transition-state theory on optB88-vdW//r2SCAN+rVV10 (no better than guessing on published processes) run on bare W(110) vs. amorphous Si3N4, NH2 and NH densities 4.3 and 4.3 nm⁻², initial uptake of tetraisopropoxohafnium after the inhibitor acetic acid (100 Pa; a full layer wherever it stays), 10 Pa precursor partial pressure (remark: r2SCAN+rVV10 missed its lab check on sticking probabilities; first steps on ideal surfaces, not a film's selectivity; one patch of a glass that a learned potential made; the slab has a lower form; this approach missed its lab check on selectivity; uptake on W(110) is rough) finished: log10(R_W(110)/R_Si3N4) for uptake at 150 °C = -35.0, log10(R_W(110)/R_Si3N4) for uptake at 250 °C = -28.3, log10(R_W(110)/R_Si3N4) for uptake at 350 °C = -23.7